| formula | space group | system | method | remark | result |
|---|---|---|---|---|---|
| strontium chlorate | Fdd2, no. 43 | - | r2SCAN+rVV10 | - | calculated band-gap energy 5.79 eV |
| LiBO2 | Cmc21 | - | r²SCAN | without LO-TO splitting | ω_max(Γ) 1495 cm-1 |
| CsBiMo2O8 | P-3m1 | - | r²SCAN | - | calculated band-gap energy 3.90 eV |
| La2AsH3 | P-3m1 | temperature: 300, bands: hse06, carriers: holes, doping: 19 | r2SCAN's bands fitted to HSE06's (with spin-orbit coupling) | - | SOC-included HSE06 gap of the input bands 1.48 eV |
| Nb2MoO7 | I-4m2, no. 119 | - | r²SCAN | the magnetic order is undecided | maximum local magnetic moment 1.08 μB; saturation magnetisation μ_0M_s 0.17 T; abs(P(EF)) 63 %; min(E_non-FM) − EFM 0.4 meV per magnetic atom |
| HfCu2Si2 | I4/mmm, no. 139 | - | r²SCAN | - | lowest Drude plasma frequency in any crystal direction 2.61 eV; largest plasma energy ħω_p along any direction 3.44 eV; rms Fermi velocity 5.17 10⁵ m/s; resistivity–MFP product 28.0 10⁻¹⁶ Ω m²; ρ0λ along the optimal transport axis 24.5 10⁻¹⁶ Ω m²; resistivity scaling figure of merit ρ0 × λ (worst axis) 39.2 10⁻¹⁶ Ω m² |
| ZrOsH6 | F-43m, no. 216 | - | r²SCAN | - | V/N 8.5 Å³/atom |
| MoRuGe | Pnma, no. 62 | - | r²SCAN | - | enthalpy of formation -0.08 eV per atom |
| Lu2SnI2 | P-3m1, no. 164 | - | r2SCAN+rVV10 | - | width of the energy window where the principal components of Re ε differ in sign 0.00 eV; CIELAB chroma C*ab 11; L* 53; a* 8; yellowness (b*) -8; planar-surface αs 68 % |
| silver tungsten sulfide | I-4, no. 82 | - | r²SCAN | - | enthalpy of formation -0.38 eV per atom |
| thallium antimony sulfide | R-3m, no. 166 | - | r²SCAN | - | electron effective mass 0.20 mₑ |
| Na2Li3Hg2Bi5 | I4mm | - | r2SCAN+rVV10, from the optical spectrum | - | Drude plasma frequency 6.92 eV |